First-principles data

orthorhombic Y2ScInN4 in Pmmm, using the Y2ScGaN4 cell parameters | DFT (r2SCAN) | calculated band gap 1.15 eV
tetragonal Ti2TaVN2 in P4mm, -0.5% (100) biaxial strain | PBEsol+DMFT | calculated band gap 0.00 eV
monoclinic LaPd4Al3 in C2/m, -2% (0001) biaxial strain | TM | calculated band gap 0.00 eV
tetragonal La2Ni2SnSiAs2 in P4mm, -0.5% (001) biaxial strain | HISS+SOC | calculated band gap 0.00 eV
α-CF4 in C2/c, at 1.5 GPa | DFT-LDA | calculated band gap 12.09 eV
Hf2CoNiSi4 in Pm, on the lattice of Ti2CoNiSi4 | hybrid DFT (HSE06) | calculated band gap 0.00 eV
monoclinic CH7N7O4 in Pc, +1.5% (001) biaxial strain | HSE06+D3 | calculated band gap 3.93 eV
monoclinic KFeSe2 in C2/c | AM05 | calculated band gap 0.44 eV
tetragonal ordered ZnSe0.2Te0.8 in I-4m2 | CAM-B3LYP | calculated band gap 4.41 eV
tetragonal Gd3AlO in P-4m2 | hybrid DFT (HSE06) | calculated band gap 0.00 eV
orthorhombic In4AlP4Sb in Imm2, +3% (001) biaxial strain | hybrid DFT (HSE06) | calculated band gap 0.98 eV
Cu2CdSnS2Se2 in P1 | PBE0 | calculated band gap 1.59 eV